{"compound": "ZnSrBaB2O6", "space_group": "Cm, no. 8", "method": "DFT (PBEsol)", "polycrystalline transverse sound velocity [km s⁻¹]": 2.745, "elastic-constant Debye temperature TD [K]": 400.2}